DFT results

[r²SCAN+rVV10] wurtzite Al0.67Sc0.33N(0001) film sandwiched between two Pt(111) electrodes under short-circuit boundary conditions, 6 cation layers thick, ordered alloy with zigzag minority-cation chains, fcc Pt strained to match the film, abrupt interfaces, single domain, layers numbered from the interface the polarization points away from (remark: not checked against measurements): PDOS of cation plane 1 at the Fermi level = 0.022 per eV per cation, PDOS of cation plane 2 at the Fermi level = 0.0026 per eV per cation, PDOS of cation plane 3 at the Fermi level = 0.00066 per eV per cation, PDOS of cation plane 4 at the Fermi level = 0.00085 per eV per cation, PDOS of cation plane 5 at the Fermi level = 0.0096 per eV per cation, PDOS of cation plane 6 at the Fermi level = 0.017 per eV per cation